We ran DFT-PBEsol on the band of the symmetric C-H stretch of CH3 bonded to C (one mode per cell) at the reacting site before the step Et* → CH2=CH2* + H* (earlier: Et is adsorbed alone) on Ru(0001) (clean) (A_cell = 1.0 nm²) (remark: such values missed their lab check in r2SCAN+rVV10) and found that its harmonic wavenumber is 2927 cm⁻¹.
We ran DFT (r2SCAN) on oxygen replacing antimony in zincblende GaSb (charge +1, C3v symmetry, local vibrational mode: the highest of 3, 2-fold degenerate) and found that its harmonic wavenumber is 371 cm⁻¹, its harmonic wavenumber for a supercell of 64 lattice sites with single-k-point sampling is 371 cm⁻¹ and its harmonic vibrational frequency with ¹⁸O substituted for ¹⁶O at the defect O atom is 351 cm⁻¹.
When the band of the umbrella of CH3 bonded to C (mixed with the antisymmetric deformation of CH3 bonded to C; the lower in wavenumber of 2 such; one mode per cell) at the reacting site before the step Et* + H* → C2H6 (earlier: C2H6 dissociates at a bond to H) on Mo(110) (clean) (A_cell = 1.1 nm²) is calculated with r²SCAN+rVV10 (remark: such values missed their lab check in r2SCAN+rVV10), the harmonic wavenumber is 1419 cm⁻¹ and the ω_harm (D in place of H) is 1066 cm⁻¹.
We ran DFT-PBEsol on the band of the wag of NH2 bonded to Si (the lower in wavenumber of 2 such; one mode per cell) at the reacting site after the step N-H* + SiMe3(NMe2) → N-SiMe3* + HNMe2 on Si(100)-(2×1):H,NH2 (one of each per dimer, NH2 at the same end of every dimer in a row) (A_cell = 1.2 nm²) (remark: the product may have lower forms) and found that its harmonic wavenumber is 562 cm⁻¹.
We ran DFT-PBEsol on the band of the in-plane vibration of H bonded to three Ir (the highest in wavenumber of 3 such; 2 modes per cell) at the reacting site after the step SiH3* → SiH2* + H* (earlier: SiH4 dissociates at its bond to H) on bare Ir(111) (1.0 nm² cell) (remark: such values missed their lab check in r2SCAN+rVV10; one H had left the Si atom beforehand, which the equation doesn't show; the product may have lower forms) and found that its intensity-weighted ⟨ν̃_harm⟩ is 634 cm⁻¹.
When a pair made of a nitrogen self-interstitial and germanium replacing aluminum in wurtzite AlN (space group P6_3mc) (charge -2, Cs symmetry, local vibrational mode: the highest of 2, mostly of atoms other than the defect's N) is calculated with RPBE at r²SCAN's lattice, the harmonic wavenumber is 1027 cm⁻¹.
When the band of the rock of CH3 bonded to Si (the 2nd highest in wavenumber of 3 such; 2 modes per cell) at the reacting site before the step O-SiMe3* + TiCl4 → O-TiCl3* + SiMe3Cl (earlier: SiMe3(NMe2) binds at O-H and loses NMe2 as HNMe2) on hydroxylated α-Al2O3(0001) with a bridging OH density of 15.3 nm⁻² (A_cell = 1.4 nm²) is calculated with DFT-PBEsol (remark: such values missed their lab check in r2SCAN+rVV10), the intensity-weighted ⟨ν̃_harm⟩ is 728 cm⁻¹.
We ran rev-vdW-DF2 on the band of the B-O stretch of OH bonded to B (mixed with the B-O stretch of O bonded to B and Si; one mode per cell) at the reacting site after the step B-O-H* + Hf(NMe2)4 → B-O-Hf(NMe2)3* + HNMe2 (earlier: BCl3 binds at O-H and loses Cl as HCl, then H2O replaces the grafted group's Cl with OH, releasing HCl (twice)) on alpha-cristobalite SiO2 (101) surface carrying 4.9 × 10¹⁴ single silanols/cm² (A_cell = 1.6 nm²) (remark: such values missed their lab check in r2SCAN+rVV10; the product may have lower forms) and found that its harmonic wavenumber is 1278 cm⁻¹.
We ran HSE06 at r²SCAN's lattice on a pair made of silicon replacing germanium and fluorine replacing oxygen in rutile GeO2 (space group P4_2/mnm) (charge +1, C2v symmetry, local vibrational mode: the 2nd highest of 2, in a phonon gap) (remark: its lab check passed, but had no case like this; may lie within the host's longitudinal optical band) and found that its harmonic wavenumber is 478 cm⁻¹.
We ran HSE06 at r²SCAN's lattice on a pair made of interstitial hydrogen and nitrogen replacing arsenic in zincblende GaAs (charge 0, C3v symmetry, local vibrational mode: the 2nd highest of 4, a bend or wag of H across its bond to N, 2-fold degenerate) and found that its harmonic wavenumber for a supercell of 64 lattice sites with single-k-point sampling is 979 cm⁻¹.
When the band of the Ru-O stretch of OH bonded to Hf and Ru (mixed with the bend of OH bonded to Hf and Ru; one mode per cell) at the reacting site after the step O-H* + Ru(EtCp)(dmpd) → O-Ru(EtCp)* + Hdmpd (dmpd = 2,4-dimethylpentadienyl) on hydroxyl-terminated monoclinic HfO2(-111) with 2.3 terminal and 2.3 bridged OH per nm² (A_cell = 1.3 nm²) is calculated with rev-vdW-DF2 (remark: such values missed their lab check in r2SCAN+rVV10; the product may have lower forms; less sure, as it couples to atoms that were held), the harmonic wavenumber is 487 cm⁻¹.
We ran DFT-PBEsol on the band of the symmetric C-H stretch of CH3 bonded to C (one mode per cell) at the reacting site after the step N-H* + Ru(EtCp)(dmpd) → N-Ru(EtCp)* + Hdmpd (dmpd = 2,4-dimethylpentadienyl) on β-Si3N4(0001) with 6.0 NH2 and 6.0 NH per nm² (1.5 nm² cell) (remark: such values missed their lab check in r2SCAN+rVV10; the product may have lower forms) and found that its harmonic wavenumber is 2948 cm⁻¹.
We ran HSE06 at r²SCAN's lattice on a pair made of magnesium replacing silicon and gallium replacing silicon in 4H-SiC (4H polytype, charge 0, Cs symmetry, local vibrational mode: the highest of 3, mostly of atoms other than the defect's Mg, in a phonon gap) (remark: its lab check passed, but had no case like this) and found that its harmonic wavenumber is 655 cm⁻¹.
We ran DFT-PBEsol on the band of the antisymmetric C-H stretch of CH3 bonded to C (6 modes per cell) at the reacting site before the step O-SiH2(NHtBu)* + H2O → O-SiH2(OH)* + tBuNH2 (earlier: SiH2(NHtBu)2 binds at O-H and loses NHtBu as tBuNH2) on amorphous InGaZnO4 with 6.9 OH per nm² (1.2 nm² cell) (remark: such values missed their lab check in r2SCAN+rVV10; one small patch, and a learned potential made the glass) and found that its intensity-weighted ⟨ν̃_harm⟩ is 3023 cm⁻¹.
When a pair made of an oxygen self-interstitial and hafnium replacing yttrium in cubic Y2O3 (charge -1, C1 symmetry, local vibrational mode: the 3rd highest of 3, mostly of atoms other than the defect's O) is calculated with DFT (r2SCAN) (remark: its lab check passed, but had no case like this; may lie within the host's longitudinal optical band), the harmonic wavenumber is 629 cm⁻¹.
We ran DFT (r2SCAN) on a pair made of interstitial oxygen and phosphorus replacing germanium in zincblende SiGe (an ordered alloy, charge -1, C2v symmetry, local vibrational mode: the highest of 8, an asymmetric Si-O-Si stretch) and found that its harmonic wavenumber is 723 cm⁻¹, its harmonic wavenumber for a supercell of 64 lattice sites with single-k-point sampling is 722 cm⁻¹ and its harmonic vibrational frequency with ¹⁸O substituted for ¹⁶O at the defect O atom is 690 cm⁻¹.
We ran rev-vdW-DF2 on the band of the symmetric N-C stretch of CH3 bonded to N (3 modes per cell) at the reacting site after the step O-H* + Hf(NMe2)4 → O-Hf(NMe2)3* + HNMe2 on hydroxylated MgO(111), with 13.1 bridging OH per nm² (0.9 nm² cell) (remark: such values missed their lab check in r2SCAN+rVV10; the product may have lower forms) and found that its intensity-weighted ⟨ν̃_harm⟩ is 937 cm⁻¹.
We ran DFT (r2SCAN) on a pair made of interstitial lithium and lithium replacing zinc in wurtzite ZnO (space group P6_3mc) (charge 0, Cs symmetry, local vibrational mode: the highest of 8, shared by the defect's Li and Li) (remark: its lab check passed, but had no case like this; the structure may be metastable in r2SCAN) and found that its harmonic wavenumber is 711 cm⁻¹ and its harmonic frequency with both of the defect's Li atoms as ⁶Li instead of ⁷Li is 755 cm⁻¹.
When Mo on In's site next to interstitial O in bixbyite In2O3 (space group Ia-3) (charge +1, C1 symmetry, local vibrational mode: the highest of 6, mainly a stretch of Mo-O) is calculated with DFT (r2SCAN) (remark: its lab check passed, but had no case like this), the harmonic wavenumber is 838 cm⁻¹, the harmonic vibrational frequency with ¹⁸O substituted for ¹⁶O at the defect O atom is 812 cm⁻¹ and the localized-mode frequency in the harmonic approximation with an O at 2.40 Å from the defect's O labeled as ¹⁸O rather than ¹⁶O is 830 cm⁻¹.
When N on Ge's site next to interstitial O in diamond-cubic Ge (space group Fd-3m) (at the measured lattice, charge -1, C1 symmetry, local vibrational mode: the highest of 4, an asymmetric Ge-O-Ge stretch) is calculated with hybrid DFT (HSE06), the harmonic wavenumber for a supercell of 64 lattice sites with single-k-point sampling is 863 cm⁻¹.
We ran PBEsol at r²SCAN's lattice on a pair made of germanium replacing zirconium and carbon replacing oxygen in monoclinic ZrO2 (space group P2_1/c) (charge +2, at a 3-fold site of O, C1 symmetry, local vibrational mode: the 2nd highest of 2) (remark: its lab check passed, but had no case like this) and found that its harmonic wavenumber is 1308 cm⁻¹.
We ran PBEsol at r²SCAN's lattice on a vacancy of Zn next to interstitial H in zinc-blende ZnS (space group F-43m) (charge -1, C3v symmetry, local vibrational mode: the 2nd highest of 3, a bend or wag of H across its bond to S, 2-fold degenerate) and found that its harmonic wavenumber for a supercell of 64 lattice sites with single-k-point sampling is 560 cm⁻¹.
When a pair made of the nitrogen vacancy and sulfur replacing nitrogen in α-GaN (charge 0, Cs symmetry, local vibrational mode: the highest of 3, mainly a stretch of Ga-S, in a phonon gap) is calculated with RPBE at r²SCAN's lattice (remark: its lab check passed, but had no case like this; the structure may be metastable in r2SCAN), the harmonic wavenumber is 379 cm⁻¹.
We ran DFT-PBEsol on the band of the umbrella of CH3 bonded to Si and W (mixed with the antisymmetric deformation of CH3 bonded to Si and W; 2 modes per cell) at the reacting site after the step SiMe3(NMe2) → SiMe3* + NMe2* on bare W(110) (1.1 nm² cell) (remark: such values missed their lab check in r2SCAN+rVV10; the product may have lower forms) and found that its intensity-weighted ⟨ν̃_harm⟩ is 1292 cm⁻¹.
When a gain peak (mostly the antisymmetric C-H stretch of CH3 bonded to N; the 4th highest in wavenumber of 5 such) in the infrared difference spectrum (after less before, reacting groups only, field normal to the surface, 20 cm-1 line width) of the step Hf(NMe2)4 → Hf(NMe2)3* + NMe2* on bare Al(111) (1.1 nm² cell) is calculated with r²SCAN+rVV10 (remark: such values missed their lab check in r2SCAN+rVV10; the product may have lower forms), the harmonic wavenumber is 2981 cm⁻¹.
We ran hybrid DFT (HSE06) on a pair made of interstitial hydrogen and selenium replacing sulfur in molybdenite (MoS2) (space group P6_3/mmc) (2H polytype, at the measured lattice, charge -1, Cs symmetry, local vibrational mode: the 3rd highest of 3, a bend or wag of H across its bond to S) and found that its harmonic wavenumber is 703 cm⁻¹.